Computed values

- B1 lead monosulfide: PET-MAD-S 1.6 (machine-learned potential) polycrystalline P-wave velocity 3.548 km/s, shear sound speed (polycrystalline) 1.927 km/s, Debye temperature derived from elastic moduli 213.9 K [experiment: longitudinal speed of sound = 3.77 km/s (galena, mean value for mineral), transverse speed of sound = 1900 m/s (300 K, ultrasonic pulse-echo), Debye temperature = 228 K]
- tetragonal FeGa2Ir4Zn (No. 123): GGA-PBEsol polycrystalline P-wave velocity 4.942 km/s, shear sound speed (polycrystalline) 2.528 km/s, Debye temperature derived from elastic moduli 354.4 K